First-principles data

formula	symmetry	system	functional	density of states within about 0.4 eV of the Fermi level [states/eV per atom]
La₂Pd₅Ge₂	P4/mmm	neutral palladium-site vacancy (14-fold site), simulation box of 36 atoms	r²SCAN+SOC	0.484